At the r2SCAN level, the (10-11) surface of Y2Se3 [R-3c] (8.8 Å film) shows a surface energy per unit area of 0.3 J m-2.

At the LDA level, a (101) slab of Co2MoTi3 (approximately 9 Å thick, {310} in cubic notation) shows a DOS within ~0.2 eV of E_F of 1.095 states/eV per atom.

According to HSE06, a (001) slab of RhAsTe (thickness ≈ 12 Å, Bi substituted for the outermost As) has a computed energy gap of 0.5 eV.

According to TASK, P_{O} in RbCs2OCl [Cmcm] (site fraction 1/6) has a net spin magnetic moment per cell of 0.992 Bohr magnetons and a largest atomic spin magnetic moment of 0.361 Bohr magnetons.

At the PBEsol level, the (100) surface plane of Cu3Ni4 [I4/mmm] (thickness t = 3.7 Å) shows a DOS within ~0.2 eV of E_F of 1.112 states/eV per atom, a spin polarization P close to the Fermi level of -65.36 % and a largest atomic spin magnetic moment of 0.737 Bohr magnetons.

According to r2SCAN, a freestanding sheet of ordered In0.5Ga0.5S0.5Se0.5 has an EA of 4.4 eV.

At the vdW-DF-cx level, Vac_{Te}^0 (site 1 of 3) in a sheet of PdPtTe3Se (24-atom supercell, referenced to the pure elements) (remark: doubtful: it includes the strain energy of another functional's geometry) shows an energy of formation of 1.5 eV.

According to PBEsol, Pd8Rh [I4/mmm] has a mean atomic volume of 14 A^3/atom.

According to r2SCAN, Zn_{Ni} in Ga4Cu2NiSr [R-3m] (site fraction 1/4) has a DOS within ~0.4 eV of E_F of 0.314 states/eV per atom.

According to rVV10, O_{N} in Ti4PbZnN2 [P-6m2] (dopant: O, 25%) has a DOS within ~0.4 eV of E_F of 0.667 states/eV per atom.

According to r²SCAN+rVV10, the (100) surface plane of CrW8 [I4/mmm] (thickness t = 9.4 Å) has a DOS within ~0.2 eV of E_F of 0.703 states/eV per atom.

At the HSE06 level, Ag_{Pd} in PdCoLa2C [P4/mmm] (site fraction 1/6) shows a substitution energy of 1.1 eV.